Calculated properties

When orthorhombic YHfNbAl [Pmm2, orthorhombic] is calculated with DFT (PBE), the density of states within about 0.2 eV of the Fermi energy is 1.225 states/eV per atom and the mean Fermi speed is 2.706 10⁵ m/s.
When PbSi5C3Ge3 [P3m1] (+0.75% uniaxial strain along [1-100]) is calculated with GFN1-xTB (tight binding), the density of states within about 0.4 eV of the Fermi energy is 0.107 states/eV per atom, the elastic strain energy is 0.354 meV per atom and the tension-positive uniaxial stress is 0.940 GPa.
When orthorhombic Ge$_3$HfTi$_2$O$_9$ [Cmmm, orthorhombic] (at 2 GPa) is calculated with DFT-LDA, the calculated E$_{gap}$ is 2.12 eV.
When rutile RuO$_2$ (+2% biaxial strain in the (001) plane) is calculated with DFT-LDA, the density of states within about 0.2 eV of the Fermi energy is 0.627 states/eV per atom, the elastic strain energy is 11.29 meV per atom and the average in-plane normal stress (+ tensile, − compressive) is 8.331 GPa.